- W(110) (clean surface), reaction Mo(C6H6)2 → C12H11Mo* + H* (by C-H scission) at a full inhibitor layer of butanethiol (bound by BuSH → C4H9S* + ½ H2; 6.1 per nm²), less one molecule per cell,, 1.48 nm² supercell, gas pressure 10 Pa: transition-state theory on rev-vdW-DF2//r²SCAN+rVV10 (remark: not checked against measurements; a structure isn't fully relaxed; assumes that the H is carried off; from a constrained structure, not a true saddle; the inhibitors move aside, over an unknown barrier; the reference layer relaxed to a lower form; the top may be a constrained point on the way into the layer; with estimated vibrations) log10 of the net rate per site in s⁻¹, ignoring competing reactions (150 °C) -16.0, log10 of the net rate per site in s⁻¹, ignoring competing reactions (250 °C) -13.1, log10 of the net rate per site in s⁻¹, ignoring competing reactions (350 °C) -11.0
- amorphous HfO₂ bearing 6.7 fluorine atoms per square nanometer, tricarbonyl(2,3-dimethylbutadiene)ruthenium adsorbed, lateral cell area: 1.19 nm²: r²SCAN+rVV10 (remark: one patch of a glass that a learned potential made; the slab has a lower form) change in the cell's dipole moment on adsorption (positive if its positive end points outward) 0.59 e Å, zero-point correction to the adsorption energy 0.03 eV, harmonic entropy of adsorption (250 °C, 1 bar) -210 J/(mol K)
- bare TiN(100), reaction [C4H9S]* + Y(MeCp)3 → MeCp* + [C4H9S]Y(MeCp)2 (Y(MeCp)3 = tris(methylcyclopentadienyl)yttrium) at a full inhibitor layer of butanethiol (bound by BuSH → C4H9S* + ½ H2; 5.6 per nm²), less one molecule per cell,, 1.78 nm² cell, gas at 10 Pa: transition-state theory on rev-vdW-DF2//r²SCAN+rVV10 (remark: not checked against measurements; from a constrained structure, not a true saddle; the reference layer relaxed to a lower form; with estimated vibrations) log10 of the reaction probability per collision (250 °C) -46.0
- amorphous SiO2 with 4.1 OH per nm², reaction O-[C3H9Si]* + Mo(MeCp)(CO)2(NO) → O-Mo(CO)2(NO)* + [C3H9Si]MeCp (Mo(MeCp)(CO)2(NO) = dicarbonyl(methylcyclopentadienyl)(nitrosyl)molybdenum) at a full inhibitor layer of (dimethylamino)trimethylsilane (bound by SiMe3(NMe2) + H* → SiC3H9* + C2H7N; 2.8 per nm²), 1.45 nm² cell, gas at 10 Pa: transition-state theory on optB88-vdW//r²SCAN+rVV10 (remark: not checked against measurements; from a constrained structure, not a true saddle; one patch of a glass that a learned potential made; the final products' energy is unknown; the slab has a lower form; with estimated vibrations) log10 of the net rate per site in s⁻¹, ignoring competing reactions (150 °C) -42.8, log10 of the net rate per site in s⁻¹, ignoring competing reactions (250 °C) -34.9, log10 of the net rate per site in s⁻¹, ignoring competing reactions (350 °C) -29.5
- NH₂- and H-passivated Si(100)-(2×1) with one of each on every dimer and the NH₂ groups lined up on a single side of the row, reaction Mo(CO)6 → MoC6O6(NH2)* (in which the surface's Si-N bond parts, with what it took from the surface in brackets), lateral cell area: 1.18 nm²: optB88-vdW//r²SCAN+rVV10 (remark: r2SCAN+rVV10 missed its lab check on barriers) activation barrier (from the adsorbed state) 1.18 eV, transition-state energy (relative to the separated reactants) 0.57 eV
- Cu(111) (clean surface), reaction Cu(dmap)2 → C10H23CuN2O2* + H* (by C-H scission; Cu(dmap)2 = bis(1-dimethylamino-2-propoxo)copper), lateral cell area: 1.48 nm²: optB88-vdW//r²SCAN+rVV10 (remark: not checked against measurements) reaction energy (from the separated reactants to the adsorbed products, with the surface annealed) -2.04 eV
- a-Ta₂O₅ (4.7 OH/nm²), reaction O-H* + MoCl5 → O-MoCl4* + HCl at a full inhibitor layer of trimethoxy(propyl)silane (bound by Si(nPr)(OMe)3 + H* → SiC5H13O2* + CH4O; 1.6 per nm²), 1.27 nm² supercell, gas pressure 10 Pa: transition-state theory on rev-vdW-DF2//r²SCAN+rVV10 (remark: not checked against measurements; one patch of a glass that a learned potential made; the slab has a lower form; with estimated vibrations) log10 of the net rate per site in s⁻¹, ignoring competing reactions (250 °C) -2.7, log10 of the net rate per site in s⁻¹, ignoring competing reactions (400 °C) -2.2, log10 of the net rate per site in s⁻¹, ignoring competing reactions (550 °C) -1.9
- Ru(0001) (clean surface), Si(NCO)4 adsorbed, lateral cell area: 1.01 nm²: transition-state theory on optB88-vdW//r²SCAN+rVV10 (remark: not checked against measurements) Arrhenius activation energy of molecular desorption (250 °C) 2.31 eV, log10 of the rate constant of molecular desorption in s⁻¹ (150 °C) -4.6, log10 of the rate constant of molecular desorption in s⁻¹ (250 °C) 0.7, log10 of the rate constant of molecular desorption in s⁻¹ (350 °C) 4.3, log10 of the rate constant of molecular desorption in s⁻¹ (450 °C) 6.8
- amorphous MoO₃ surface bearing 4.1 OH groups per square nanometer, a model of the native oxide on Mo metal, MoCl5 adsorbed on a full inhibitor layer of butylphosphonic acid (bound by BuPO3H2 + OH* → PC4H10O3* + H2O; 3.4 per nm²), 1.46 nm² supercell, gas pressure 10 Pa: transition-state theory on rev-vdW-DF2//r²SCAN+rVV10 (remark: not checked against measurements; one patch of a glass that a learned potential made; with estimated vibrations) log10 of the equilibrium fractional coverage by the intact molecule, ignoring reactions (400 °C) -7.0
- Si₀.₅Ge₀.₅(100):OH,H with OH on Si and H on Ge in each dimer, alternating sides along the row, reaction O-H* + MoOCl4 → O-MoOCl3* + HCl, 1.22 nm² supercell, gas pressure 10 Pa: transition-state theory on HSE06-D3(BJ)//r²SCAN+rVV10 (remark: r2SCAN+rVV10 missed its lab check on sticking probabilities; its electronic state is in doubt; one random arrangement of the alloy) log10 of the reverse rate constant in s⁻¹ (250 °C) 11.4, log10 of the reaction probability per collision (250 °C) 0.0
- amorphous Al₂O₃ bearing 7.2 fluorine atoms per square nanometer, methoxo(methyl)bis(methylcyclopentadienyl)hafnium adsorbed, lateral cell area: 2.22 nm²: optB88-vdW//r²SCAN+rVV10 (remark: not checked against measurements; one patch of a glass that a learned potential made; the slab has a lower form) molecular adsorption energy (negative if bound) -2.35 eV
- amorphous Si₃N₄ with surface densities of 4.3 NH₂ and 4.3 NH per nm², reaction [C6H5O]* + HfCl4 → Cl* + [C6H5O]HfCl3 at a full inhibitor layer of phenol (bound by phenol → C6H5O* + H*; 1.7 per nm²), lateral cell area: 1.16 nm²: r²SCAN+rVV10 (remark: one patch of a glass that a learned potential made; the slab has a lower form) Bader charge of the reacting Si atom at the transition state 3.07 e, Bader charge of the reacting O atom at the transition state -1.30 e, Bader charge of the reacting Hf atom at the transition state 2.51 e, Bader charge of the reacting Cl atom at the transition state -0.71 e
- hydroxylated rutile SnO₂(110), with 4.7 terminal OH and 4.7 bridging OH per nm², reaction O-H* + Ru(tmm)(CO)3 → O-Ru(CO)3(tmm·H)* (Ru(tmm)(CO)3 = tricarbonyl(trimethylenemethane)ruthenium) at a full inhibitor layer of (dimethylamino)trimethylsilane (bound by SiMe3(NMe2) + H* → SiC3H9* + C2H7N; 2.3 per nm²), less one molecule per cell,, 1.29 nm² supercell, gas pressure 10 Pa: transition-state theory on r²SCAN+rVV10 (remark: not checked against measurements; sensitive to the slab's thickness; with estimated vibrations) Arrhenius activation energy of the reaction from the adsorbed state (250 °C) 1.32 eV, log10 of the prefactor of the reaction from the adsorbed state in s⁻¹ (250 °C) 12.7, log10 of the rate constant of the reaction from the adsorbed state in s⁻¹ (250 °C) 0.1, log10 of the reverse rate constant in s⁻¹ (250 °C) 1.9, log10 of the forward rate per site in s⁻¹, ignoring the reverse reaction (250 °C) -7.5
- native oxide of tungsten, modeled as amorphous WO₃ with 4.1 OH per nm², reaction C5H13O3Si* + H2 → C5H14O3Si + H* at a full inhibitor layer of trimethoxy(propyl)silane (bound by Si(nPr)(OMe)3 + H* → SiC5H13O2* + CH4O; 2.0 per nm²), lateral cell area: 1.46 nm²: optB88-vdW//r²SCAN+rVV10 (remark: r2SCAN+rVV10 missed its lab check on layers' densities and losses; one patch of a glass that a learned potential made; the adsorbed and transition states count from slightly different forms of the surface; the reference surface relaxed to a lower form) activation barrier (from the adsorbed state) 2.11 eV
- bare C54-phase TiSi₂(001), reaction C6H9* + H2O → hexyne + OH* at a full inhibitor layer of 3-hexyne (bound by hexyne → C6H9* + H*; 2.6 per nm²), lateral cell area: 1.57 nm²: r²SCAN+rVV10 (remark: this method missed its lab check on layers' densities and losses; the slab has a lower form) desorption energy of the gaseous product 1.63 eV
- (0001) surface of wurtzite CoO bearing 5.7 bridging OH groups per square nanometre, representing cobalt native oxide, reaction HfCp(NMe2)3 → Hf(C5H5)(NMe2)2* + NMe2* (HfCp(NMe2)3 = (cyclopentadienyl)tris(dimethylamido)hafnium), lateral cell area: 1.40 nm²: optB88-vdW//r²SCAN+rVV10 (remark: not checked against measurements; this method nearly closes the oxide's gap) reaction energy (from the separated reactants to the adsorbed products) -1.98 eV
- a-InGaZnO₄ (6.9 OH/nm²), reaction Ru(tmm)(CO)3 → Ru(tmm)(CO)2* + CO (Ru(tmm)(CO)3 = tricarbonyl(trimethylenemethane)ruthenium) at a full inhibitor layer of aniline (bound by aniline + OH* → C6H6N* + H2O; 4.3 per nm²), less one molecule per cell,, 1.16 nm² supercell, gas pressure 10 Pa: transition-state theory on optB88-vdW//r²SCAN+rVV10 (remark: not checked against measurements; a higher saddle may lie on the way; one patch of a glass that a learned potential made; the slab has a lower form; with estimated vibrations) log10 of the rate constant of the reaction from the adsorbed state in s⁻¹ (250 °C) -15.4